DFT results

Bis(cyclopentadienyl)cobalt adsorbed on bare W(110) (1.13 nm² cell) was studied in RPBE//r2SCAN+rVV10 (remark: not checked against measurements; the adsorbed molecule has a nearly broken bond), where its adsorption energy of the intact molecule, negative when bound equals -1.71 eV.